First-principles data

Ga₅NiSc (space group P4/mmm, tetragonal) by DFT (r2SCAN) (remark: metallic, and in good metals electrons carry most of the heat) => electronic thermal conductivity by Wiedemann Franz at 300 K 52 W/(m K), bulk over shear modulus 1.99, longitudinal sound speed 4.93 km/s, transverse sound speed 2.70 km/s, mean sound speed 3.01 km/s, Debye temperature 357 K, minimum lattice thermal conductivity 0.91 W/(m K)
HoNiAl (space group P-62m) by DFT (r2SCAN) (remark: metallic, and in good metals electrons carry most of the heat) => electronic thermal conductivity by Wiedemann Franz at 300 K 18 W/(m K), bulk over shear modulus 2.67, longitudinal sound speed 4.43 km/s, transverse sound speed 2.21 km/s, mean sound speed 2.48 km/s, Debye temperature 284 K, minimum lattice thermal conductivity 0.73 W/(m K)
Cu₄MgZr (space group F-43m, cubic) by DFT (r2SCAN) (remark: metallic, and in good metals electrons carry most of the heat) => electronic thermal conductivity by Wiedemann Franz at 300 K 30 W/(m K), bulk over shear modulus 2.09, longitudinal sound speed 5.42 km/s, transverse sound speed 2.93 km/s, mean sound speed 3.27 km/s, Debye temperature 401 K, minimum lattice thermal conductivity 1.1 W/(m K)
Ni3Sn-type LaAl3 (space group P63/mmc) by DFT (r2SCAN) (remark: metallic, and in good metals electrons carry most of the heat) => electronic thermal conductivity by Wiedemann Franz at 300 K 29 W/(m K), bulk over shear modulus 1.56, longitudinal sound speed 5.45 km/s, transverse sound speed 3.20 km/s, mean sound speed 3.55 km/s, Debye temperature 375 K, minimum lattice thermal conductivity 0.83 W/(m K)